Simulation summary

Ca1 Ge2 Mn2 (space group I4/mmm)
functional: DFT-r2SCAN
mean E_vac for a set of vacancies: 1.52 eV

Ta11Ir4 (space group P42/mnm)
functional: DFT-PBEsol
mean E_vac for a set of vacancies: 2.91 eV

Ag3 Al1 Sc4 (space group P4/mmm)
functional: DFT-r2SCAN
mean E_vac for a set of vacancies: 1.34 eV

D022 tantalum trialuminide
functional: DFT-r2SCAN
mean E_vac for a set of vacancies: 1.68 eV

Sc3CuSi2 (space group Pnma)
functional: DFT-r2SCAN
mean E_vac for a set of vacancies: 1.80 eV

Al4 Fe3 Mn1 (space group I4/mmm)
functional: DFT-r2SCAN
mean E_vac for a set of vacancies: 1.06 eV

Bi1 Nd5 Pt2 (space group I4/mcm)
functional: DFT-r2SCAN
mean E_vac for a set of vacancies: 0.94 eV

L21 Ni2ZrIn
functional: DFT-r2SCAN
mean E_vac for a set of vacancies: 0.88 eV

Cu2 Zn9 Zr1 (space group I4_1/amd)
functional: DFT-r2SCAN
mean E_vac for a set of vacancies: 0.70 eV

TaRh (space group Pmma)
functional: DFT-r2SCAN
mean E_vac for a set of vacancies: 2.06 eV

GdRh2Zn (space group P4/mmm)
functional: DFT-r2SCAN
mean E_vac for a set of vacancies: 1.38 eV

Co2 Dy5 Ru1 (space group I4/mcm)
functional: DFT-r2SCAN
mean E_vac for a set of vacancies: 1.23 eV

Co2 Si1 Zn1 (space group P4/mmm)
functional: DFT-PBEsol
mean E_vac for a set of vacancies: 1.29 eV

Fe3GaSi2 (space group P4/mmm)
functional: DFT-r2SCAN
mean E_vac for a set of vacancies: 0.80 eV

Al5 Cu1 Zr2 (space group P4/mmm)
functional: DFT-r2SCAN
mean E_vac for a set of vacancies: 1.42 eV

GdCu5Al7 (space group Imm2)
functional: DFT-r2SCAN
mean E_vac for a set of vacancies: 1.05 eV

Co3 Ga1 Ge2 (space group P6/mmm)
functional: DFT-r2SCAN
mean E_vac for a set of vacancies: 1.72 eV

Cu2 Sn1 Y2 (space group P4/mbm)
functional: DFT-r2SCAN
mean E_vac for a set of vacancies: 1.38 eV

Al2 Ge1 Mn3 (space group P4/mmm)
functional: DFT-r2SCAN
mean E_vac for a set of vacancies: 0.79 eV

SrPtSi3 (space group I4mm)
functional: DFT-r2SCAN
mean E_vac for a set of vacancies: 1.51 eV

B2 YMg (space group Pm-3m)
functional: DFT-r2SCAN
mean E_vac for a set of vacancies: 1.65 eV

Ni4Ge3Si (space group P21/m)
functional: DFT-r2SCAN
mean E_vac for a set of vacancies: 1.16 eV

Cu7Ge (space group P21/m)
functional: DFT-r2SCAN
mean E_vac for a set of vacancies: 0.36 eV

Ac3 Ca1 (space group P6_3/mmc)
functional: DFT-PBEsol
mean E_vac for a set of vacancies: 1.57 eV